First-principles data

r2SCAN on r2SCAN+rVV10 geometries run on amorphous GeSe2, reaction Ge-Se + H2S → Ge-SH + H-Se of one molecule with one Ge-Se bond, at one 2.39 Å bond picked as typical, with the attacked Ge bonded to 4 Se, and the leaving Se to 2 Ge at an angle of 80° to the bond (remark: barely checked against measurements; a learned potential made the glass; probably about 0.2 eV too low, to judge by coupled cluster on molecules) finished: saddle-point energy (isolated molecule + pristine glass taken as zero) = 1.53 eV, ETS − E(lowest state of the molecule beside the bond) = 0.81 eV
r2SCAN+rVV10 run on amorphous GeS2, reaction S-S + H2 → S-H + H-S of one molecule with one S-S bond, at one 2.06 Å bond picked for a low transition state, for a low product and as typical, with the attacked S bonded to 1 S and 1 Ge, and the leaving S to 1 S and 1 Ge at an angle of 101° to the bond (remark: barely checked against measurements; a learned potential made the glass; other bonds change too; probably about 0.2 eV too low, to judge by coupled cluster on molecules) finished: saddle-point energy (isolated molecule + pristine glass taken as zero) = 2.01 eV, ETS − E(lowest state of the molecule beside the bond) = 2.11 eV
r2SCAN on r2SCAN+rVV10 geometries run on amorphous Hf2Si2O5N2, reaction Hf-O + NH3 → Hf-NH2 + H-O of one molecule with one Hf-O bond, at one 2.03 Å bond picked as typical, with the attacked Hf bonded to 5 O and 1 N, and the leaving O to 1 Si and 2 Hf at angles of 84° and 131° to the bond (remark: barely checked against measurements; a learned potential made the glass; other bonds change too; probably about 0.2 eV too low, to judge by coupled cluster on molecules; the search is unsure in glasses with a metal; the attacked bond doesn't fully break) finished: saddle-point energy (isolated molecule + pristine glass taken as zero) = 2.18 eV
PBE0-D3(BJ) on r2SCAN+rVV10 geometries run on organosilicate glass (SiCOH) with 25% of the bridging O atoms replaced by CH2 (Si32C16O48H32 supercell), reaction Si-C + CH3OH → Si-OCH3 + H-C of one molecule with one Si-C bond, one site picked for a low-lying TS, d(Si–C) = 1.86 Å, attacked Si bound to 3 O + 1 C, leaving C to 2 H + 2 Si, ∠Si–C–X = 110°, 110°, 112° (remark: barely checked against measurements; the glass is a bond-switching model; probably about 0.2 eV too low, to judge by coupled cluster on molecules) finished: saddle-point energy (isolated molecule + pristine glass taken as zero) = 1.34 eV, ETS − E(lowest state of the molecule beside the bond) = 1.81 eV
PBE0-D3(BJ) on r2SCAN+rVV10 geometries run on a-InGaZnO4, reaction Ga-O + NH3 → Ga-NH2 + H-O of one molecule with one Ga-O bond, at a representative 1.84 Å Ga–O bond, with the attacked Ga coordinated by 4 O, and the leaving O by 2 Ga and 1 Zn at 115° and 122° to that bond (remark: barely checked against measurements; a learned potential made the glass; other bonds change too; probably about 0.2 eV too low, to judge by coupled cluster on molecules; the search is unsure in glasses with a metal; the attacked bond doesn't fully break; includes a lasting rearrangement of the glass) finished: saddle-point energy (isolated molecule + pristine glass taken as zero) = 1.86 eV
rev-vdW-DF2 on r2SCAN+rVV10 geometries run on a-As2Se3, reaction As-As + HCl → As-Cl + H-As of one molecule with one As-As bond, representative site, As–As bond 2.52 Å, attacked As bound to 2 Se and 1 As, leaving As bound to 2 Se and 1 As at 93° and 106° to the bond (remark: barely checked against measurements; a learned potential made the glass; other bonds change too; probably about 0.2 eV too low, to judge by coupled cluster on molecules; the highest of 4 saddles) finished: saddle-point energy (isolated molecule + pristine glass taken as zero) = 1.12 eV, ETS − E(lowest state of the molecule beside the bond) = 1.45 eV
r2SCAN+rVV10 run on SiCO glass without hydrogen (carbon content 9 at.%, represented by Si42C10O64), reaction Si-O + HBr → Si-Br + H-O of one molecule with one Si-O bond, site selected for a low-energy activated complex, Si–O distance 1.65 Å, first shell of 3 O and 1 C for the attacked Si and 2 Si for the leaving O, Si–O–Si = 92° (remark: barely checked against measurements; the glass is a bond-switching model; probably about 0.2 eV too low, to judge by coupled cluster on molecules; the highest of 2 saddles) finished: saddle-point energy (isolated molecule + pristine glass taken as zero) = -0.02 eV, ETS − E(lowest state of the molecule beside the bond) = 0.52 eV
PBE0-D3(BJ) on r2SCAN+rVV10 geometries run on organosilicate glass (SiCOH) with one methyl group to each Si (modelled as Si22C22O33H66), reaction Si-CH3 + H2S → Si-SH + CH4 of one molecule with one Si-CH3 bond, mean over 3 typical bonds (remark: barely checked against measurements; the glass is a bond-switching model; probably about 0.2 eV too low, to judge by coupled cluster on molecules) finished: saddle-point energy (isolated molecule + pristine glass taken as zero) = 2.36 eV, ETS − E(lowest state of the molecule beside the bond) = 2.62 eV